cobalt distannide (CoSn2) (I4/mcm, tetragonal), +2% axial strain in the [100] direction | r2SCAN | near-Fermi-level density of states (DOS, window half-width ≈ 0.2 eV) 0.447 states/eV per atom | energy difference ΔE with respect to the unstrained lattice 4.306 meV atom⁻¹ | σ_uniaxial (tensile > 0) 3.904 GPa